Computed values

monoclinic AlLuBr4Cl2 [C2]; r²SCAN+D3(BJ)-ATM+SOC; formation energy referenced to the C2 phases of LuAlCl6 and LuAlBr6: 1.069 meV/atom